{"formula": "SrPbAsI", "sg": "Pmm2", "xc": "PET-OMAD-S (machine-learned potential)", "mean atomic volume [Å³/atom]": 45.3}